With r2SCAN, we obtain for SrBi4Ti4O15 in Cmc2_1, orthorhombic a formation energy of -2.53 eV per atom.
Calculations on LiCaPr5C2Br10 in Cm, monoclinic with r2SCAN (remark: 4f levels left out) yield a calculated band gap of 2.24 eV.